Calculated properties

CaTiSb(PO4)3 in R3c
functional: HSE06 hybrid DFT
calculated E_gap: 3.6 eV

K2ZrBr4Cl2 in C2/m
functional: HSE06 hybrid DFT
calculated E_gap: 3.9 eV